Simulation summary

Compound	Symmetry	Functional	Phonon contribution to the Helmholtz free energy (T = 50 K) [meV atom⁻¹]	Phonon contribution to the Helmholtz free energy (T = 100 K) [meV atom⁻¹]	Phonon contribution to the Helmholtz free energy (T = 200 K) [meV atom⁻¹]	Phonon contribution to the Helmholtz free energy (T = 298 K) [meV atom⁻¹]	Phonon contribution to the Helmholtz free energy (T = 600 K) [meV atom⁻¹]	Phonon contribution to the Helmholtz free energy (T = 1000 K) [meV atom⁻¹]
B2 AuZn	-	DFT (r2SCAN)	16	7	-26	-71	-252	-553
Ti5CN4	No. 166	DFT (r2SCAN)	75	75	69	58	-13	-160
YBiSe3	R3m	r2SCAN+rVV10	22	15	-11	-48	-207	-478
GeO2	No. 122	DFT (r2SCAN)	79	77	68	51	-32	-196
ZnC2O4	No. 14	DFT (r2SCAN)	113	111	103	89	17	-126
Gd2S3-type Sc2O3	-	DFT (r2SCAN)	68	67	61	47	-31	-189
pyrite-type NiSe2	-	DFT (r2SCAN)	30	26	8	-21	-154	-391
Na5ErMo4O16	No. 88	DFT (r2SCAN)	66	64	53	33	-62	-243
Ba2YAlS5	No. 36	r2SCAN+rVV10	36	32	15	-13	-141	-368
SrSeO3	P21/c	r2SCAN+rVV10	59	56	42	20	-85	-279
ordered Ba0.5Ca1.5Ge	No. 26	DFT (r2SCAN)	22	17	-9	-45	-201	-468
C4H14Cl4HgN2	No. 14	r2SCAN+rVV10	218	216	207	194	132	14